First-principles data

CuGd2O4 (#64)
functional: GGA-PBEsol
lattice constant a: 11.85 Å
lattice constant b: 5.453 Å
lattice constant c: 5.452 Å

IrCo (Pnma), (010) surface, 8.4 Å film
functional: r2SCAN+rVV10
work function: 5.24 eV

ordered Hf0.5Zr0.5STe, neutral hafnium on the tellurium site (next to 1 Hf and 2 Zr) in a sheet, 36 atoms per supercell, pure elements as reference
functional: GGA-PBEsol
defect formation energy: 3.57 eV

Pt8La3Ca (#8)
functional: r²SCAN
lattice constant a: 9.530 Å
lattice constant b: 5.502 Å
lattice constant c: 9.535 Å

CrMgF6 (#149), neutral fluorine self-interstitial, simulation box of 24 atoms
functional: HSE
computed gap between filled and empty levels: 2.969 eV
net spin moment of the cell: 5 μB
largest spin moment on one atom: 1.735 μB

ReNa2I6 (#162)
functional: DFT-LDA
remark: not the ground state
largest spin moment on one atom: 2.043 μB

Ni3PdPt4Bi8 (P-3m1)
functional: PET-OMat-S (machine-learned potential)
volume: 22.1 Å³/atom

GaCd2AgS4 (#31), nickel substitutional on gallium, 1 out of 4
functional: HSE
substitution energy: 1.99 eV

PdPt4Fe5 (#12)
functional: r²SCAN
density of states within about 0.4 eV of the Fermi level: 0.593 states/eV per atom
spin polarisation near the Fermi level: -50.08 %
largest spin moment on one atom: 3.196 μB

Ga3Al2N2P3 (Cm), C substituting for N (next to 2 Al and 2 Ga), 1 in 6
functional: r²SCAN
computed widest gap near the Fermi level: 0.486 eV
computed gap between filled and empty levels: 0.000 eV

HfAuAg (P4/nmm), (100) surface, 5.1 Å film
functional: TM
computed band gap: 0.00 eV

MgSO4 (#31), neutral oxygen vacancy defect (site 3 of 3), 24 atoms per supercell, pure elements as reference
functional: WC
remark: doubtful: it includes the strain energy of another functional's geometry
defect formation energy: 3.37 eV